DFT results

Q: What does PET-OMAD-S (machine-learned potential) give for Mg6In2N (Fm-3m)?
A: The incompressibility is 50 GPa.

Task: estimate the PET-OMat-S (machine-learned potential) result for PdSiGe (Pmn21).
Answer: incompressibility 112 GPa

Q: What does PBEsol give for ScWO4 (Cmmm)?
A: The incompressibility is 214 GPa.

Q: What does PET-MAD-S 1.6 (machine-learned potential) give for Pb3GeSe4 (R-3m)?
A: The incompressibility is 50 GPa.

Q: What does PET-MAD-S 1.6 (machine-learned potential) give for Li2BaSiS4 (I-42m)?
A: The incompressibility is 45 GPa.

Q: What does LDA give for BaPbSe2 (P63/mmc)?
A: The incompressibility is 50 GPa.

Q: What does PET-MAD-S 1.6 (machine-learned potential) give for W2Nb2CN (P3m1)?
A: The incompressibility is 262 GPa.

Q: What does MACE-MPA-0 (machine-learned potential) give for RhNiHg2 (P4/mmm) (remark: doubtful: it relaxed to a cell whose proportions differ from the given one's by over 8%)?
A: The incompressibility is 125 GPa.

Q: What does r2SCAN give for antifluorite magnesium germanide (Fm-3m)?
A: The incompressibility is 57 GPa.
When Mg2Ge (Fm-3m) is measured, the bulk modulus is 54.6 GPa (Voigt average from measured stiffnesses).

Task: estimate the MACE-MPA-0 (machine-learned potential) result for Sc6InN7 (Immm).
Answer: incompressibility 185 GPa

Task: estimate the PET-OMat-S+D3(BJ) (machine-learned potential) result for SnSi4C5 (R3m).
Answer: incompressibility 188 GPa

Q: What does LDA give for rock-salt calcium telluride?
A: The incompressibility is 45 GPa.
As measured, CaTe (Fm-3m) has a bulk modulus of 42 GPa (rock-salt).

Task: estimate the SevenNet-0+D3(BJ) (machine-learned potential) result for In2WO6 (P-31m).
Answer: incompressibility 193 GPa

Q: What does WC give for Na2AlGaS4 (I-42m)?
A: The incompressibility is 37 GPa.

Task: estimate the LDA result for Zn4SSeTe2 (I-42m).
Answer: incompressibility 65 GPa

Task: estimate the PET-OMat-S (machine-learned potential) result for La2HfN (Immm).
Answer: incompressibility 46 GPa